With ωB97X-D3(BJ), we obtain for the transition state of the gas-phase ligand exchange Co(acac)2 + AlH(CH3)2 → CoH(acac) + Al(acac)(CH3)2 (quartet path, step 1 of 2; acac: acetylacetonate) a Co-O bond length (bond that breaks during the reaction) of 1.99 Å, a Mayer bond order (MBO) of the Co–O bond cleaved during the reaction of 0.77, an Al-H bond length (bond that breaks during the reaction) of 1.62 Å, a Mayer bond order (MBO) of the Al–H bond cleaved during the reaction of 0.91, a Co–H separation for the bond created by the reaction of 2.74 Å and a Mayer bond index of the Co-H bond that the reaction creates of 0.05.